{"formula": "rutile MgF₂", "xc": "GGA-PBE", "remark": "doubtful: it includes the strain energy of another functional's geometry", "energy relative to the Pa3̄ phase [meV per atom]": -66.81}
{"formula": "tetragonal rutile SnO₂", "xc": "MACE-MPA-0 (machine-learned potential)", "energy relative to the Pa3̄ phase [meV per atom]": -100.9}